Simulation summary

Formula	System	Functional	Remark	Ionization potential of the positively poled surface [eV]	Ionisation energy I of the surface with negative bound charge [eV]	Electron affinity E_vac − E_C on the side with positive bound polarization charge [eV]	Electron affinity (EA) on the face with negative polarisation charge [eV]	Calculated band gap E_g (counting any surface states) [eV]
substrate-free Hf₀.₅Zr₀.₅O₂ film with a thickness of 4 cation layers, cut parallel to the (001) plane of the polar Pca21 crystal	2 H₂O adsorbed for every 26 Å² of each face, alternately stacked Hf and Zr planes, polar direction parallel to c	HSE06 on r2SCAN+rVV10 geometries	not checked against measurements; it may have no barrier to the lower form; sensitive to the arrangement of H; only metastable; the k-mesh can miss a band edge	5.18	5.84	0.71	1.37	4.47